crystal	space group	system	functional	remark	result
(11-20)-oriented Hf4SnC2Se surface	P-6m2	6.7 Å film	optPBE-vdW	doubtful: it includes the strain energy of another functional's geometry	surface energy γ 2.15 J/m²
Na9Li6Mg	R3m	close pair	r2SCAN	-	density of states N(E) averaged over approximately EF ± 0.4 eV 0.479 states/eV per atom
(001)-oriented Ti5MoMn6 surface	Immm	6.2 Å film	PBEsol	-	mean nearest-neighbor separation 2.500 Å; film thickness measured between the outermost atomic centers 4.318 Å; shortest interatomic distance 2.448 Å
CsBi2F7	-	(100) thin film, about 7 Å thick (on the ordered crystal's own axes), with Cl for the outermost F	HSEsol	-	ionization potential 8.05 eV
TaFe4Zn	F-43m	N_i⁰ defect, 24-atom cell	OFR2	-	density of states N(E) averaged over approximately EF ± 0.4 eV 0.699 states/eV per atom; spin polarization near EF -6.41 %; net magnetic moment of the simulation cell (spin only) 24 μB; largest local spin magnetic moment μ_spin 1.975 μB
Y7Rh3	P63mc	Lu substituting for Y (site 1 of 3), 1 in 28	PET-OMat-S (machine-learned potential)	-	ΔE_sub -0.12 eV
ZrNi5B2	Immm	-	LDA	-	density of states N(E) averaged over approximately EF ± 0.2 eV 0.434 states/eV per atom
Co2AgCu	I4/mmm	-	PBEsol	-	density of states N(E) averaged over approximately EF ± 0.4 eV 1.135 states/eV per atom; spin polarization near EF -73.23 %; largest local spin magnetic moment μ_spin 1.731 μB
Y6Ga2Al	P-62m	(10-10) surface, 6.7 Å film	LDA	doubtful: it includes the strain energy of another functional's geometry	surface energy γ 1.18 J/m²
Na2CdSiSeS3	Cm	-	PET-OMAD-S (machine-learned potential)	-	B0 33 GPa
Cs3CdBr5	I4/mcm	V_Cs⁰ defect (10-fold site), 36-atom cell	HSE06	-	calculated widest band gap in the vicinity of the Fermi level 4.595 eV; calculated energy of the lowest unoccupied state relative to the highest occupied state 0.000 eV; net magnetic moment of the simulation cell (spin only) 1 μB; largest local spin magnetic moment μ_spin 0.219 μB
NaAgGa2Se4	I-4	-	r2SCANh	doubtful: the cell and its end members may not have kept one structure	formation energy referenced to the I-42d phases of AgGaSe2 and NaGaSe2 12.89 meV atom⁻¹
Mo8MgAl39	C2	-	r2SCAN	-	a 16.89 Å; unit-cell parameter b 9.759 Å; unit cell dimension c 8.863 Å
CaLaRh2	P4/mmm	neutral Ca vacancy, 32-atom cell, from the pure elements	HSE06	doubtful: it includes the strain energy of another functional's geometry	energy of formation 2.54 eV
(001)-oriented AgCu3 surface	Imma	7.4 Å film	PBEsol	doubtful	density of states N(E) averaged over approximately EF ± 0.2 eV 0.394 states/eV per atom
TiNbMoCo	F-43m	Cu_Co defect, 1 in 8	SOGGA	doubtful	net magnetic moment of the simulation cell (spin only) 0.890 μB
MoSiC2	R3m	neutral Si interstitial, 28-atom cell, from the pure elements	revTPSS	doubtful: it includes the strain energy of another functional's geometry	energy of formation 0.13 eV
rhombohedral perovskite LaAlO3	-	B_Al defect, 1 in 8	AM05	doubtful: it includes the strain energy of another functional's geometry	ΔE_sub 3.85 eV
Co5Ni4Cu3	Cm	-	PBEsol	-	density of states N(E) averaged over approximately EF ± 0.4 eV 1.046 states/eV per atom; spin polarization near EF -63.31 %; largest local spin magnetic moment μ_spin 1.682 μB
(11-20)-oriented MoPd3 surface	R-3m	5.5 Å film	HSE06	-	density of states N(E) averaged over approximately EF ± 0.2 eV 0.447 states/eV per atom
(100)-oriented BaLaSi2 surface	Cmcm	11.4 Å film	r2SCAN+rVV10	-	WF 3.07 eV
Ta3NbCo12	Im-3m	-	MS1	doubtful: it includes the strain energy of another functional's geometry	E_f -0.23 eV per atom
(100)-oriented CeCuOS surface	P4/nmm	5.8 Å film	PBEsol	-	surface energy γ 0.98 J/m²
ZnO	F-43m	Co_Zn defect, 1 in 16	r2SCAN	-	a 4.562 Å; average bond length at the dopant site (4 nearest neighbors) 1.971 Å; volumetric strain based on volume per atom -0.066 %
Ba2Mg17	R-3m	Ca_Ba defect, 1 in 4	r2SCAN	-	ΔE_sub 0.50 eV
Ta4Mo	I4/m	-	PET-OMAD-S (machine-learned potential)	-	frequency of the lowest Γ-point optical mode (negative values denote imaginary frequencies) 103.2 cm^-1
(100)-oriented HfCoSi3 surface	Cmmm	3.8 Å film	vdW-DF-cx	doubtful: it includes the strain energy of another functional's geometry	surface energy γ 2.08 J/m²
(001)-oriented orthorhombic YAlO3 surface	-	7.7 Å film	r2SCAN	-	ionization potential 6.51 eV
V3O7	Pmmn	Vac_O⁰ defect (site 1 of 3), 40-atom cell	HISS	doubtful	calculated widest band gap in the vicinity of the Fermi level 1.213 eV
MnAu4Al2	I4/mmm	V_Al⁰ defect, 28-atom cell, from the pure elements	PBEsol	-	energy of formation 1.72 eV
Sc4ZrZn	P4/mmm	-	PBEsol	-	calculated VBM–CBM gap 0.00 eV
Ca2MnGe2	C2/m	-	PBEsol+DMFT	-	largest screened d-shell local moment in the paramagnetic phase 3.174 μB; highest instantaneous on-site magnetic moment of the d electrons 3.390 μB